First-principles data

Compound  Symmetry  System  Functional  Density of states within about 0.2 eV of the Fermi energy [states/eV per atom]
NbN  -  (11-20) slab, about 9 Å thick, with Ta for the outermost Nb  PBE  0.547
Sn2NiPd  No. 31  -  PBE  0.264